r2SCAN meta-GGA gives rutile GeO2 (P42/mnm) with Mo on 4.17% of the Ge sites (1.5×10²¹ cm⁻³) (periodic array of neutral dopants, at the undoped r2SCAN lattice, no spin-orbit coupling) (remark: not checked against measurements) a calculated mean energy of the 2nd-lowest majority-channel Mo d in-gap level relative to the valence band top of 2.01 eV, a calculated bottom of the second-lowest majority-spin Mo d level in the gap (above the valence band edge) of 1.98 eV, a calculated top of the second-lowest majority-spin Mo d level in the gap (above the valence band edge) of 2.04 eV, a second-lowest majority-spin Mo-d gap level occupancy of 100 % and a share on Mo of the second-lowest majority-spin Mo d level in the gap of 69 %.